Within rev-vdW-DF2, the band of the rock of CH3 bonded to Si (mixed with the antisymmetric Si-C stretch of CH3 bonded to Si; the 2nd highest in wavenumber of 3 such; 2 modes per cell) at the reacting site before the step O-SiMe3* + Al2Me6 → O-Al2Me5* + SiMe4 (earlier: SiMe3(NMe2) binds at O-H and loses NMe2 as HNMe2) on α-cristobalite SiO₂(101) surface with 4.9 single silanol groups per nm² (slab model with a cell area of 1.6 nm²) (remark: not checked against measurements) is found to have an IIR per cell (E ⊥ surface) of 0.2 km/mol.